Computed values

Compound; Case; Theory; Remark; log₁₀(D / cm² s⁻¹) in charge state +1 at 100 °C; log₁₀(D / cm² s⁻¹) in charge state +1 at 200 °C; log₁₀(D / cm² s⁻¹) in charge state +1 at 300 °C; log₁₀(D / cm² s⁻¹) in charge state +1 at 400 °C
interstitial hydrogen in amorphous InGaZnO₄; 168-atom model no. 2; DD-PBE0 + transition-state theory with r²SCAN prefactors; "a learned potential made the glass; the activation energy is too high, to judge by measurements"; -16.5; -13.4; -11.4; -10.0